First-principles data

Within PBE, the (0 0 1) surface of iron monoboride (space group Cmcm) (d_slab = 8.8 Å) is found to have a density of states within about 0.2 eV of the Fermi level of 0.820 states/eV per atom, a spin polarisation near the Fermi level of -52.41 % and a largest spin moment on one atom of 1.793 μB. Within PW91, Cd2HgZn2Se5 (space group Cm) (remark: doubtful: it includes the strain energy of another functional's geometry) is found to have a formation energy of -0.6 eV/atom. The (0 1 0) surface of In2AlPAs2 (space group Cm) (d_slab = 4.1 Å) was studied in LDA, where its mean distance to the nearest neighbour equals 2.398 Å, its distance between the film's outermost nuclei equals 2.756 Å and its shortest distance between two atoms equals 2.314 Å. Within r²SCAN, a neutral tellurium-on-cadmium antisite (Te_Cd) in a sheet of PbCdTe2 (supercell size: 36 atoms, reference: pure elements) (remark: doubtful: it includes the strain energy of another functional's geometry) is found to have a formation energy of 1.6 eV. Within HSE06@PBE, a sheet of ordered In0.5Ga0.5Se (space group R3m) (number of layers: 4) (remark: doubtful) is found to have an ionization potential of 5.4 eV. The (0 0 1) surface of ordered PdSi0.5Ge0.5 (space group P2_1) (d_slab = 21.4 Å) was studied in PBEsol, where its work function equals 4.6 eV. CoFe (space group Pm-3m) was studied in r²SCAN, where its density of states within about 0.2 eV of the Fermi level equals 0.377 states/eV per atom, its mean Fermi velocity equals 5.629 10⁵ m/s, its spin polarisation near the Fermi level equals -28.18 % and its largest spin moment on one atom equals 3.048 μB. When CoFe (Pm-3m) is measured, the ordered moment is 2.8 μB (for Fe, ordered alloy, approximate, neutron diffraction and magnetization). Within PBE, a neutral missing aluminum atom (V_Al) (site 2 of 3) in ordered Ba0.5Sr0.5Al4 (space group C2/m) (supercell size: 30 atoms, reference: pure elements) is found to have a formation energy of 1.2 eV. Within PBE, the (010) surface of NbW2 (space group Fmmm) (4.5 Å film) is found to have a surface energy of 2.9 J/m2. Within LDA, the (11-20) surface of In3P2As (space group P3m1) (d_slab = 4.2 Å) is found to have a mean distance to the nearest neighbour of 2.484 Å, a distance between the film's outermost nuclei of 2.797 Å and a shortest distance between two atoms of 2.462 Å. Within PBEsol, the (11-20) surface of wurtzite carborundum (slab thickness 6.2 Å, H-passivated) is found to have a distance between the film's outermost nuclei other than H of 4.595 Å and a shortest distance between two atoms other than H of 1.874 Å. Within PBEsol, BaNi2Bi2O8 (space group R-3) is found to have a magnetic moment of 0.1 μB/atom. A sheet of Ga3Te2Se was studied in LDA (remark: doubtful: it includes the strain energy of another functional's geometry), where its energy of mixing from GaTe and GaSe as such sheets equals 8.585 meV/atom. Within PET-OMat-S (machine-learned potential), Pb3C2Sn (space group C222_1) is found to have a shear modulus (Hill average) of 23.55 GPa, a Young's modulus (Hill average) of 61.62 GPa, a highest zone-centre vibration of the computed cell of 416.6 cm⁻¹, a Poisson's ratio (Hill average) of 0.308, a longitudinal speed of sound in a polycrystal of 3.187 km/s and a transverse speed of sound in a polycrystal of 1.678 km/s. Within PBEsol, the (1 1 0) surface of chalcopyrite copper indium selenide (d_slab = 10.2 Å) is found to have an electron affinity of 4.5 eV. Experimentally, CuInSe2 (chalcopyrite, I-42d) has an electron affinity of 4.48 eV. Substitutional gold on the cadmium site (Au_Cd) (site 3 of 4) in Cd6SSe5 (space group R3) (1 out of 12) was studied in SevenNet-0 (machine-learned potential), where its substitution energy equals 1.3 eV. Within PBEsol, the (0001) surface of MgAl2 (space group P-3m1) (d_slab = 21.5 Å) is found to have a surface energy of 1.1 J/m2. Pb2Si3C5 (space group C2) was studied in PET-OMat-S (machine-learned potential), where its shear modulus (Hill average) equals 117.2 GPa and its Young's modulus (Hill average) equals 280.6 GPa. A neutral missing silicon atom (V_Si) (site 5 of 7) in ordered Ge0.125Si0.875 (space group Pm) (32-atom cell, Ge-rich growth conditions) was studied in SCAN (remark: doubtful: it includes the strain energy of another functional's geometry), where its formation energy equals 4.4 eV. Within PBE, L12 Ni3Pd is found to have a bulk modulus of 184 GPa. Ge substituting for Si in FeB-type TiSi (space group Pnma) (1 in 16) was studied in PBE, where its lattice constant a equals 6.549 Å, its lattice constant b equals 3.653 Å, its lattice constant c equals 5.016 Å, its mean distance from the doped site to its 9 nearest neighbours equals 2.617 Å and its change in volume per atom equals 0.523 %. Within PBEsol, substitutional antimony on the tellurium site (Sb_Te) in zinc telluride (space group F-43m) (1 out of 16) (remark: doubtful: it includes the strain energy of another functional's geometry) is found to have a substitution energy of 1.4 eV. Within r²SCAN, hexagonal vanadium diboride is found to have a density of states within about 0.2 eV of the Fermi level of 0.385 states/eV per atom and a mean Fermi velocity of 5.013 10⁵ m/s. A sheet of SnPtSeS3 was studied in PBE0@PBE, where its ionization potential equals 6.7 eV.